Within DFT-HSE06, Al replacing Ga, plus added H, near the interface of an amorphous SiO<sub>2</sub> layer on amorphous InGaZnO<sub>4</sub> (6.4 Å deep in a-InGaZnO<sub>4</sub>, measured from interface 1) (remark: one site in one model; not checked against measurements) is found to have an energy required to remove the H atom to a free atom, with the Fermi level at the VBM of amorphous InGaZnO<sub>4</sub> of 5.54 eV, an energy required to remove the H atom to a free atom, with the Fermi level at midgap of amorphous InGaZnO<sub>4</sub> of 4.22 eV and a H binding energy with E<sub>F</sub> at the conduction band edge of a-InGaZnO<sub>4</sub> (free-atom reference, positive = bound) of 2.91 eV.